Simulation summary

When a surface O atom (bonded to N of the adsorbate; 2.7 Å above the adsorbate-free surface's top heavy atom) beside reacted NF3 (split into NO (with O from the slab, on La and O) and 3 × F (on La)) on bare hexagonal La2O3(0001) (coverage 0.83 per nm²) is calculated with r2SCAN+rVV10 (remark: other products may be lower), the bond length O-N (to the adsorbate) is 1.18 Å.
When an In atom (bonded to 5 O; 3.20 Å from the defect) at interstitial H (charge +1; as a hydroxyl; nearest metals Ga at 2.4 Å, In at 2.6 Å, Ga at 3.1 Å, Ga at 3.2 Å and In at 3.2 Å) in amorphous oxide of In and Ga in the atomic ratio 1:2 is calculated with r2SCAN meta-GGA (remark: not checked against measurements; a learned potential made the glass; includes a lasting rearrangement of the glass; without the cell's charged background, about 0.2 eV higher per unit of positive charge; with the core hole its sign may differ), the initial-state In 1s binding-energy shift (relative to its element's mean in the defect-free film) is -0.24 eV and the initial-state In 1s binding-energy shift (relative to the same atom without the defect) is 0.06 eV.
We ran a mean-field microkinetic model on rev-vdW-DF2 (worse than guessing on published processes) on thermal atomic layer deposition of MoSi2 from Mo(PF3)6 followed by SiH2I2 on the Mo/Si-terminated (110) surface of tetragonal MoSi2 (doses: 10 Pa for 2 s then 100 Pa for 10 s, with 5 s purges) (remark: this model missed its lab check; no growth of MoSi2; that may be false, as this functional puts deposition too far uphill) and found that its net Mo growth per cycle (400 °C) is 0.00 atoms/nm² and its net Si growth per cycle (400 °C) is 0.00 atoms/nm².
We ran LAK on r2SCAN geometries on a Zn atom (bonded to 5 O at 2.01 to 2.18 Å) in amorphous oxide of In and Zn in the atomic ratio 1:5 (pristine, quenched model 4) (remark: such values missed their lab check; a learned potential made the glass) and found that its quadrupole coupling C_Q of ⁶⁷Zn is 15.5 MHz.
We ran r2SCAN+rVV10 on rev-vdW-DF2 geometries on an ordered monolayer of the phosphonic acid C7H9O3P (R-PO(OH)2 → RPO3H* + H*, R = benzyl, H* on a surface anion) on bare monoclinic WO3(001) substrate (remark: this kind of calculation missed its lab check; at one density or more, protons moved, so the layer isn't quite the equation's product) and found that its packing density with the lowest energy per molecule (out of 1.84 and 3.69) is 3.69 molecules/nm².
We ran RPBE at r2SCAN's lattice on N on O's site in MgO [Fm-3m] (charge +4, Cs symmetry) and found that its mean distance from N to 2 O neighbours (for the defect's N) is 1.415 Å.
When the band of the symmetric C-H stretch of CH2 bonded to C and O (mixed with the symmetric C-H stretch of CH3 bonded to C; one mode per cell) at the reacting site after the step O-H* + SiMe3(OEt) → O-SiMe2(OEt)* + CH4 on amorphous SiO2 surface with 4.1 OH groups per nm² (supercell cross-section 1.5 nm²) is calculated with DFT (PBEsol) (remark: one small patch, and a learned potential made the glass; the product may have lower forms), the mean length of the stretching bonds is 1.105 Å.
We ran PBEsol on HSE06 geometries on the Sc(Hf)–Vac(O) pair in ferroelectric orthorhombic HfO2 (charge +2, spin 1/2, on the O site with 3 Hf at a mean 2.10 Å, about C1 symmetry, nucleus: O with 2 Hf at 2.06 to 2.18 Å and 1 Sc at 2.09 Å, 2.73 Å from the atom with the most spin) (remark: the electron may be partly the host's own) and found that its isotropic ¹⁷O hyperfine coupling a is -2.67 MHz, its axial ¹⁷O hyperfine coupling b (A∥ = a + 2b) is -5.87 MHz and its net spin on the atom (in its Voronoi cell) is 0.036 electrons.
When Re(Ga) in monoclinic Ga2O3 (Ga site with 6 O ligands, mean bond length 2.00 Å, net spin moment 0 μB when the charge is +4 and 1 μB when it is +3, metastable geometry at charge +4) is calculated with DD-r2SCAN (remark: the carrier changes its orbital on the way; the host also self-traps holes; such barriers missed their lab check, and real ones can be far lower), the classical capture barrier from the configuration-coordinate curves (hole capture at charge +3) is 0.02 eV and the Marcus capture barrier (hole capture at charge +3) is 0.02 eV.
When the abstraction reaction SiH3N(CH3)2 + CF3 → SiH3N(CH2)(CH3) + CHF3 in the gas phase is calculated with transition-state theory with Eckart tunneling on ωB97M-V//ωB97X-D3(BJ), the log10 of the rate constant in cm³ molecule⁻¹ s⁻¹ (100 °C, high-pressure limit) is -15.7, the log10 of the rate constant in cm³ molecule⁻¹ s⁻¹ (200 °C, high-pressure limit) is -15.3, the log10 of the rate constant in cm³ molecule⁻¹ s⁻¹ (300 °C, high-pressure limit) is -15.1 and the log10 of the rate constant in cm³ molecule⁻¹ s⁻¹ (400 °C, high-pressure limit) is -14.9.
When the O(As)–Se(As) pair in GaAs (charge +1, spin 1/2, about Cs symmetry, nucleus: As with 4 Ga at 2.45 to 2.47 Å, 10.24 Å from the atom with the most spin) is calculated with DD-PBE0 on HSE06 geometries (remark: this charge is never the stable one), the net spin on the atom (in its Voronoi cell) is 0.005 electrons.
When the Cu_Sc substitutional defect at the Al3Sc(111)/Ru(0001) coincidence-lattice interface (one impurity atom per 0.87 nm², near-coincidence match of 3:13 surface cells, in-plane rotation 16.1°, misfit accommodated by straining the ruthenium 2.7% and 2.7%) is calculated with RPBE (remark: not checked against measurements; an idealized interface, with no sites tried inside the Ru), the segregation energy from a substitutional site in bulk Al3Sc (negative if bound) (most stable site) is -1.29 eV.
We ran r2SCAN meta-GGA on Sb(N) in AlN (total magnetic moment 0 μB for q = +4 and 1 μB for q = +3, metastable configuration at q = +3) (remark: one charge is never the lowest (negative U); the spin is unsure; a lower electronic state was found; an unsure charge correction; one charge would lose its carrier to a band; such barriers missed their lab check, and real ones can be far lower) and found that its classical capture barrier from the configuration-coordinate curves (hole capture at charge +3) is 0.33 eV and its Marcus capture barrier (hole capture at charge +3) is 0.33 eV.
When Int-2 in the breaking of the silicon–nitrogen bond of Si(NH2)2(OH)–NH2 (cluster model for silicon nitride) by aqueous H3PO4 with H3O⁺ (3 further explicit waters, etchant at 1 mol/L, its parts already together, associative path; at this point: adduct) is calculated with B3LYP-D4/C-PCM, the Si-N distance (bond to the leaving group) is 1.928 Å.
We ran rev-vdW-DF2//r2SCAN+rVV10 on the etch reaction InF3(s) + 3 Htfac(g) → In(tfac)3(g) + 3 HF(g) (tfac = trifluoroacetylacetonate) of bulk solid InF3 [R-3c] (remark: only r2SCAN+rVV10 has a lab check's verdict) and found that its overall reaction energy per atom removed is 1.55 eV.
We ran r2SCAN meta-GGA on the Ta(Sn)–Zn(Sn) pair in tetragonal rutile SnO2 (minimum-energy configuration at every charge state) (remark: not checked against measurements) and found that its relaxation volume (charge -1, Fermi level at the valence band top) is -0.8 Å³, its relaxation volume (charge -1, Fermi level at the conduction band bottom) is -9.4 Å³, its slope of the formation energy with tensile biaxial strain in the (001) plane (charge -1, Fermi level at the valence band top) is -14 meV/% and its slope of the formation energy with tensile strain under uniaxial stress along [100] (charge -1, Fermi level at the valence band top) is -3 meV/%.
When a Si atom (bonded to 4 O, and to O of the surface) of intact adsorbed Si(OEt)4 on pristine monoclinic ZrO2(-111) (coverage 0.75 × 10¹⁴ cm⁻²) is calculated with r2SCAN on r2SCAN+rVV10 geometries, the Bader charge of Si (ground state) is 3.21 e, the Bader charge of Si (with the core hole, counting its charge) is 3.33 e and the adsorbate's gain of Bader electrons with the core hole (which overstates the charge transfer) is 0.28.
We ran r2SCAN+rVV10//rev-vdW-DF2 on the reaction Mo((CH3)3CN)2Cl2* → Mo((CH3)3CN)2Cl* + Cl* on Mo(110) precovered with 2.3 (CH3)3CN per nm² (cell cross-section 1.75 nm^2) (remark: the same calculation in rev-vdW-DF2 missed its lab check on clean surfaces' barriers; it may split as it lands; the saddle has no imaginary mode on a rigid slab) and found that its activation barrier from the adsorbed reactant is 0.23 eV.
We ran r2SCAN meta-GGA on europium-doped tetragonal ZrO2 (space group P42/nmc) with Eu on 12.5% of its cation sites and compensating vacancies on 3.12% of its O sites (fully relaxed, single Zr28Eu4O62 SQS) (remark: not checked against measurements; the tetragonal cell is distorted, and is tetragonal only on average; the cell is held, and may deform if free) and found that its mean optical permittivity is 4.95.
We ran HSE06 on r2SCAN geometries on an O atom (bonded to 1 Ga and 3 Zn; 3.12 Å from the defect) at interstitial H (charge +1; as a hydroxyl; nearest metals Zn at 2.4 Å, Zn at 2.4 Å, Zn at 2.4 Å, Zn at 2.7 Å and Ga at 2.7 Å) in amorphous oxide of Ga and Zn in the atomic ratio 1:1 (remark: such values missed their lab check; a learned potential made the glass) and found that its quadrupole coupling C_Q of ¹⁷O is -3.31 MHz.
When gaseous Cu(Me-amd)2 (name: bis(N,N'-dimethylacetamidinato)copper) is calculated with ωB97M-V without VV10//ωB97X-D3(BJ) (remark: not checked against measurements), the mean static electronic polarizability is 23.9 Å³.
We ran r2SCAN molecular dynamics on one impact of a neutral 25 eV Cl atom on clean Si(100)-p(2×2) with buckled dimers (0° off normal, aimed 0.1 Å from the uppermost Si, initial line of flight 0.10 Å from top Si and 1.82 Å from Si at depth 1.4 Å, T_sub = 0 K, at the time step with the largest force on the projectile) (remark: the slab is thin for this impact; one trajectory, not a mean) and found that its depth of the projectile (below the host's highest atom, negative above it) is -1.26 Å.
We ran G0W0@ωB97X-D3(BJ)//ωB97X-D3(BJ) on gaseous SiMeF (name: fluoro(methyl)silicon) (remark: not checked against measurements) and found that its binding energy of occupied level 6 (counted from the highest, with levels of like energy grouped) is 22.9 eV and its binding energy of occupied level 7 (counted from the highest, with levels of like energy grouped) is 36.8 eV.
We ran r2SCAN on r2SCAN+rVV10 geometries on intact adsorbed HfCl4 on 2×1-reconstructed Ge(100) slab with both atoms of every dimer singly H-terminated (coverage 0.78 × 10¹⁴ cm⁻²) and found that its shift of the vacuum level by the adsorbate (relative to the adsorbate-free surface) is 0.39 eV.